Computed values

[HSE06 ΔSCF] Hf0.5Zr0.5O2 (orthorhombic, (100) orientation) on SiO2 (amorphous), Zr atom (bonded to 6 O at 2.02 to 2.32 Å; 2.2 Å from the defect's centre; 6.3 Å into the orthorhombic Hf0.5Zr0.5O2 from the interface) at an O vacancy (charge 0; 4.5 Å into the orthorhombic Hf0.5Zr0.5O2 from the interface) in a stack (remark: atoms' shifts narrowly missed their lab check; one small model of the interface; the alloy is an ordered stand-in): defect-induced shift in the Zr 3d binding energy of the same atom = -1.00 eV